rearranged form of bare monoclinic HfO2(001), after replacing 2.8 O per nm² by S, cell area 1.05 nm² by r2SCAN+rVV10 (remark: from a provisional projection) → mean S-Hf ICOHP (added S bonded to 2 Hf) -4.83 eV, mean S-Hf bond order ICOBI (added S bonded to 2 Hf) 0.88